First-principles data

r²SCAN predicts that TiCo<sub>3</sub>Zn<sub>2</sub> in Cmmm, no. 65 has a worst-axis ρ<sub>0λ</sub> of 66.2 ×10⁻¹⁶ Ω m².
r²SCAN gives SrMg3SnN4 in Cm a stiffness coefficient c<sub>11</sub> of 163 GPa, a stiffness coefficient c<sub>12</sub> of 57.9 GPa, a stiffness coefficient c<sub>13</sub> of 93.7 GPa, a stiffness coefficient c<sub>22</sub> of 218 GPa, a stiffness coefficient c<sub>23</sub> of 59.0 GPa and a stiffness coefficient c<sub>33</sub> of 158 GPa.
r2SCAN+rVV10 predicts that SrCa<sub>2</sub>Sn<sub>3</sub>Te<sub>6</sub> in C2/m, no. 12 has a modulus of rigidity (G) of 25.1 GPa, a Young's modulus of 62.8 GPa, a lateral contraction ratio ν of 0.25, a density of 5.37 g/cc, a bulk modulus (K) of 42.0 GPa and a Ranganathan–Ostoja-Starzewski anisotropy index of 1.9.
r2SCAN+U predicts that MgCoF<sub>6</sub> in R-3, no. 148 has a K<sub>0</sub> of 41 GPa.